When a neutral W vacancy (site 1 of 2) in WMoN2 (P3m1) (32-atom cell) is calculated with DFT (PBE), the mean outward displacement of first-shell atoms from the defect site is 0.033 Å and the greatest distance moved by any host atom is 0.205 Å.
We ran DFT (r2SCAN) on a neutral vacant cadmium site (VCd) (site 2 of 2) in orthorhombic ordered Cd<sub>0.75</sub>Mg<sub>0.25</sub>S<sub>0.5</sub>Se<sub>0.5</sub> (#35) (supercell of 32 atoms) and found that its mean outward displacement of first-shell atoms from the defect site is -0.079 Å and its greatest distance moved by any host atom is 0.110 Å.
When a neutral tungsten antisite on the selenium site (WSe) (next to 3 Nb) in hexagonal NbWSe<sub>4</sub> (#187) (supercell of 24 atoms) is calculated with rVV10, the mean outward displacement of first-shell atoms from the defect site is -0.119 Å and the greatest distance moved by any host atom is 0.136 Å.
When a neutral Al vacancy (site 2 of 4) in Al4Se3S (P3m1) (32-atom cell) is calculated with r²SCAN+D3(BJ), the mean outward displacement of first-shell atoms from the defect site is -0.654 Å and the greatest distance moved by any host atom is 1.249 Å.
When a neutral N vacancy (next to 6 Ti) in Ti2SnCN2 (P3m1) (24-atom cell) is calculated with DFT (PBEsol), the mean outward displacement of first-shell atoms from the defect site is 0.083 Å and the greatest distance moved by any host atom is 0.093 Å.
When a neutral vacant arsenic site (VAs) in B8 aluminum arsenide (supercell of 72 atoms) is calculated with DFT (r2SCAN), the mean outward displacement of first-shell atoms from the defect site is 0.242 Å and the greatest distance moved by any host atom is 0.243 Å.
When a neutral vacant oxygen site (VO) (site 3 of 4) in monoclinic NbTi<sub>3</sub>O<sub>8</sub> (#10) (supercell of 24 atoms) is calculated with DFT (PBE), the mean outward displacement of first-shell atoms from the defect site is 0.219 Å and the greatest distance moved by any host atom is 0.255 Å.
When a neutral vacant nitrogen site (VN) (site 5 of 6) in trigonal Ga<sub>5</sub>InN<sub>6</sub> (#156) (supercell of 48 atoms) is calculated with DFT (r2SCAN), the mean outward displacement of first-shell atoms from the defect site is -0.031 Å and the greatest distance moved by any host atom is 0.118 Å.